First-principles data

distorted, bare (100) slab of cubic TaN, Si atom (bonded to 3 C and Cl) of intact adsorbed SiMe3Cl, surface coverage 0.65 nm⁻² by r2SCAN+rVV10 (remark: the thin slab distorts; the surface is metastable, as it has a lower form; at best metastable, as a reacted form is lower) → shortest Si–C bond length 1.85 Å, longest Si–C bond length 1.86 Å, length of the Si–Cl bond 2.13 Å, z − z(top heavy atom of the adsorbate-free surface) 3.2 Å
gaseous InCl2(NC4H8), name: dichloro(pyrrolidino)indium by ωB97X-D3(BJ) → Hirshfeld partial charge on indium 0.65 e, net charge on each Cl atom from Hirshfeld population analysis -0.26 e, Hirshfeld charge on the pyrrolidino ligand -0.13 e
an O vacancy near the interface of SiO2 on Si3N4, 1.5 Å into the amorphous SiO2 from interface 1, at a site bonded to 2 Si by HISS (remark: one site in one model; shallow levels aren't counted; includes a wider rearrangement of the stack) → preferred charge state for a Fermi level at the valence band top of amorphous Si3N4 2 e, thermodynamically stable charge state for EF at the a-Si3N4 CBM 0.00 e
interstitial carbon near the 4H-SiC(11-20)/SiO2 interface, 0.9 Å into the amorphous SiO2 from interface 1, bonded to 1 C + 2 Si at charge +2, bonded to 1 C + 2 Si at charge -2, Fermi level at the VBM of 4H-SiC, against graphite by HSE06 (remark: one site in one model; includes a wider rearrangement of the stack; the defect moves or rebonds away from this site; not converged with the cell's size; not checked against measurements) → E^f (q = -2) 9.51 eV